Simulation summary

orthorhombic GeSi2O6 (P2_12_12_1, orthorhombic) by r2SCAN => electron density-of-states effective mass 0.63 mₑ, density of states effective mass of holes m_dh 8.73 mₑ, minimum energy separation to the next conduction band for states near the CBM 0.00 eV, smallest principal value of the conduction-band effective mass tensor 0.56 mₑ, effective electron mass m_n* in the direction of largest mass 0.82 mₑ, splitting between the spin-up and spin-down conduction band minima 0.00 eV
rhombohedral Sn2TiGeO6 (R3m, rhombohedral) by r2SCAN => r2SCAN high-frequency relative permittivity 6.54
orthorhombic Ta2Lu3NaCs4O12 (P2_12_12, orthorhombic) by r2SCANh, of the electrons alone, at long wavelengths => refractive index (RI) 1.822, double refraction 0.100
triclinic Mo2W3Te6S4 (P1, triclinic) by HSE06 => calculated band-gap energy 1.55 eV
cubic Mn2LaKO6 (Fm-3m, cubic) by r2SCAN+U, with HSE06's ε∞ => maximum phonon frequency ω_max at Γ (with NAC) 794 1/cm, highest principal index of refraction 2.74
Ba2ScSbO6 (Fm-3m) by r2SCAN => shear modulus μ 101 GPa, modulus of elasticity 248 GPa
triclinic Ge3SiTe6 (P1, triclinic) by strained cells' stresses (r2SCAN+rVV10) => longitudinal modulus C_L as entered in AMSET 28 GPa
orthorhombic CuAlTe2 (copper aluminum telluride) (Pmc2_1, orthorhombic), carriers: electrons by a thermal average over PBEsol's bands (fitted to HSE06's, with spin-orbit coupling) => HSE06 conductivity effective mass of electrons 0.283 mₑ